We ran r2SCAN on Au2PdGa in Fmmm, no. 69 and found that its V/N is 16.3 Å^3/atom. We ran r2SCAN + SOC on Ga2Te5 in C2/m, no. 12 and found that its valence-band spin-splitting energy is 0.00 meV, its k-linear spin-splitting coefficient of the valence band is 0.00 eV Å, its spin splitting ΔCB is 0.00 meV and its conduction band spin splitting parameter αc is 0.00 eV Å. When BaRhPt2Ga4 in R-3m, no. 166 is calculated with r2SCAN, the mean net atomic charge of Ba from Bader analysis is 1.22 e, the mean net atomic charge of Rh from Bader analysis is -0.52 e, the mean net atomic charge of Pt from Bader analysis is -1.21 e and the mean net atomic charge of Ga from Bader analysis is 0.43 e. When Pt5AlP in P4/mmm, no. 123 is calculated with r2SCAN, the intraband plasma frequency is 3.05 eV, the vF,rms is 6.59 ×10⁵ m/s, the ρ0λ product is 39.8 ×10⁻¹⁶ Ω m², the minimum plasma frequency is 2.83 eV, the ωp,max is 3.43 eV and the ρλ along the most favorable axis is 30.5 ×10⁻¹⁶ Ω m².